DFT results

α-cristobalite SiO2(101) with 4.9 single silanols per nm², reaction O-Hf(NEtMe)3* + AcOH → O-Hf(NEtMe)2(OAc)* + HNEtMe (co-reactant's ligand exchange; following O-H* + Hf(NEtMe)4 → O-Hf(NEtMe)3* + HNEtMe; the grafted Hf is bonded to one O and one OH of the surface), 1.63 nm² cell by r2SCAN+rVV10 (remark: this method missed its lab check on barriers; a higher saddle may lie on the way; a lower path may exist; the saddle may be that of another motion) → activation barrier (from the adsorbed state) 0.77 eV
ruthenium (10-10) surface, bare before adsorption, with 1.1 × 10¹⁴ I atoms/cm² adsorbed, surface unit cell of 0.92 nm² by RPBE//r2SCAN+rVV10 (remark: r2SCAN+rVV10 missed its lab check on level shifts; r2SCAN+rVV10's magnetism here may be an artefact) → work function 4.58 eV, change in work function from the unmodified surface 0.01 eV
Au diffusion along the Σ11 [1-10] symmetric tilt boundary with a (113) boundary plane in fcc Ir by PBEsol (remark: the same calculation in r2SCAN missed its lab check) → activation energy including any defect formation (along [1-10]) 2.97 eV, activation energy including any defect formation (along [33-2]) 4.01 eV, activation energy in the easiest direction minus the bulk's -1.37 eV, activation energy in the easiest direction minus the bulk's, plus the segregation energy -1.80 eV
dissociation of adsorbed Al(C2H5)3 into adsorbed Al(C2H5)2 and C2H5 on the Al/Rh-terminated RhAl(110) surface bearing 3.0 CH2CHCH2 per nm², 1.01 nm² surface supercell by RPBE//rev-vdW-DF2 (remark: it may split as it lands; the barrier may be too high, as the path starts above the reactants' lowest state; no saddle was found on the path; the reactant is unbound in this method, so this means little) → energy of the proposed path's top above the adsorbed reactant 0.70 eV